AlGaAg₂O₄ (space group Pc) was studied in HSE06, where its magnetization M equals 0.00 μB per atom.

Within r2SCAN+rVV10, tetragonal SrHfO3 (space group I4/mcm) is found to have an atomic volume of 13.6 Å^3/atom.

Within r²SCAN, Li₆Si (space group R3̄m) is found to have an incompressibility of 23 GPa.

In₂Ba₃O₅Cl₂ (space group I4/mmm) was studied in r2SCAN+rVV10, where its average electron effective mass equals 0.34 m₀.